According to HSE, cubic Ag6CdCl8 in Fm-3m has a calculated band gap of 2.59 eV.